Calculated properties

Task: estimate the r²SCAN result for H at an interstitial site in amorphous InGaZnO4 formed by cooling at 3 K/ps (q = +1, hydroxyl site: O coordinated by In (2.11 Å), In (2.27 Å), In (2.35 Å), next O 1.44 Å away from H) (remark: a learned potential made the glass; this method's wavenumbers just missed their lab check).
Answer: ν_O-H (harmonic) 2304 cm⁻¹, O–H bond length 1.040 Å and net Bader charge of H 0.63 e